Simulation summary

Calculations on K₂PbSe₂O₈ in R-3m, rhombohedral with HSE06+BSE yield a binding energy of the lowest direct exciton of 1.529 eV, an energy of the lowest bright exciton of 4.154 eV and a refractive index at 589 nm with excitons of 1.913. Calculations on HfPtRhIn in F-43m with SevenNet-0 (machine-learned potential) yield a formation energy of -0.80 eV per atom.